DFT results

Zr5Ru6Al (#12), hafnium substituting for zirconium (site 3 of 3), 1 in every 10 substituted / optB88-vdW (remark: doubtful: it includes the strain energy of another functional's geometry) / substitution energy -0.3 eV
WAl5 (#182), iridium substituting for tungsten, 1 in every 8 substituted / r2SCAN+D3(BJ)-ATM (remark: doubtful) / substitution energy -0.8 eV
Nb6RuIn (Pm-3), Ir substituting for Ru, 1 in 4 / r²SCAN / substitution energy -0.9 eV
CaAgAsO4 (#82), strontium substituting for calcium, 1 in every 4 substituted / r²SCAN / substitution energy 0.1 eV
rock-salt hafnium(III) nitride, copper substituting for hafnium, 1 in every 27 substituted / PET-OMAD-S (machine-learned potential) / substitution energy 3.7 eV
wolframite InTaO4 (P2/c), Cu substituting for Ta, 1 in 4 / TM (remark: doubtful: it includes the strain energy of another functional's geometry) / substitution energy 11.9 eV
Pt2NiZn (#139), gold substituting for platinum, 1 in every 16 substituted / MACE-MPA-0 (machine-learned potential) / substitution energy 0.4 eV
A15 elemental chromium, substitutional zirconium (12-fold site), 1 in every 32 substituted / r2SCAN+SOC (remark: doubtful: it includes the strain energy of another functional's geometry) / substitution energy 2.5 eV
CuZn2AlTe4 (#121), tin substituting for aluminum, 1 in every 5 substituted / SevenNet-l3i5 (machine-learned potential) / substitution energy 0.9 eV
CuAuSn (#139), palladium substituting for copper, 1 in every 10 substituted / HSE06 / substitution energy -0.9 eV
LiLaC2N4 (#11), sodium substituting for lithium, 1 in every 4 substituted / MACE-MPA-0 (machine-learned potential) / substitution energy 0.7 eV
Cs2KInCl6 (Fm-3m), Cd substituting for In, 1 in 4 / PET-OMat-S+D3(BJ) (machine-learned potential) / substitution energy 1.8 eV